DFT results

## K4ThO4 (C2/m), (010) surface, 5.6 Å film
HSEsol+SOC results
ionization energy: 2.85 eV

## A-type samarium(III) oxide
HISS results
largest spin moment on one atom: 4.898 μB

## Al4MgY, (100)-oriented film, about 9 Å thick ({11-20} on the underlying hexagonal axes), with Zn for the outermost Mg
PBEsol results
work function: 4.08 eV

## HfScZr6 (No. 187), neutral zirconium self-interstitial, 24-atom cell
LDA results
density of states within about 0.4 eV of the Fermi level: 1.135 states/eV per atom

## titanium orthosilicate (No. 113), (100) surface, 6.6 Å film
PBEsol results
surface energy: 0.88 J/m2

## MgAuF5 (P-1), neutral F vacancy (site 1 of 3), 28-atom cell
HSE06 results
remark: doubtful
computed widest gap near the Fermi level: 1.665 eV

## AlTi2W (No. 123), (110) surface, 11.4 Å film
HSE06 results
remark: doubtful: it includes the strain energy of another functional's geometry
surface energy: 2.56 J/m2

## IrRhW2 (No. 123), (110) surface, 3.9 Å film
r2SCAN results
mean distance to the nearest neighbour: 2.568 Å
distance between the film's outermost nuclei: 1.762 Å
shortest distance between two atoms: 2.545 Å

## Ge3NiSr (No. 107)
r²SCAN+SOC results
density of states within about 0.4 eV of the Fermi level: 0.324 states/eV per atom

## CrZrTaC3 (Imm2), Cl substituting for C (site 3 of 3), 1 in 15
r2SCAN results
density of states within about 0.4 eV of the Fermi level: 0.272 states/eV per atom
spin polarisation near the Fermi level: 11.83 %
net spin moment of the cell: 11.01 μB
largest spin moment on one atom: 2.498 μB

## IrPTe (No. 198), (001) surface, 12.0 Å film
HSE06 results
computed smallest direct gap: 0.869 eV

## Ba2InPd3 (No. 166), neutral vacancy on the indium sublattice, 24-atom cell
r2SCAN results
mean outward shift of the defect site's first shell of neighbours: 0.019 Å
largest shift of a host atom: 0.156 Å

## KNaCdPbS4 (C2)
MS2 results
onset of strong absorption (10 per μm): 2.253 eV
reflectance at 589 nm: 23.89 %
refractive index at 589 nm: 2.902
extinction coefficient at 589 nm: 0.158
refractive index at 193 nm: 1.934
extinction coefficient at 193 nm: 1.453

## AsTiV (No. 129)
MS0 results
computed band gap: 0.00 eV

## La4N2O (No. 166), (11-20) surface, 7.2 Å film
vdW-DF-cx results
density of states within about 0.2 eV of the Fermi level: 0.680 states/eV per atom

## UB2 (P6/mmm), neutral B vacancy, 36-atom cell, U-rich
MACE-MPA-0 (machine-learned potential) results
defect formation energy: 1.47 eV

## AlPo2Tl (No. 140)
rMS-RPBEl results
volume: 33.7 Å³/atom

## BaGe2IrRu (No. 119)
r2SCAN results
density of states within about 0.4 eV of the Fermi level: 0.385 states/eV per atom

## NiRhTa6 (No. 200)
LAK results
density of states within about 0.4 eV of the Fermi level: 0.683 states/eV per atom

## Ba2InO4 (I4/mmm), (001) surface, 19.8 Å film
r2SCAN results
work function: 4.20 eV

## Fe3NiTa2 (No. 166)
PBEsol+DMFT results
largest lasting moment of a d shell in the paramagnet: 0.746 μB
largest instantaneous moment of a d shell: 1.913 μB

## Cu3SbTe4 (No. 121), zinc substitutional on copper (site 2 of 2), 1 in 12
HSE06 results
density of states within about 0.4 eV of the Fermi level: 0.230 states/eV per atom

## CoNiCu3 (R3m), (11-20) surface, 3.7 Å film
HSE06 results
net moment: 0.58 μB/atom

## AsLa2N2Ni4P (No. 38)
r2SCAN results
density: 7.595 g/cm³
mean distance to the nearest neighbour: 2.165 Å
lattice constant a: 6.848 Å
lattice constant b: 3.664 Å
lattice constant c: 11.27 Å
mean distance from As to its 6 nearest neighbours: 2.409 Å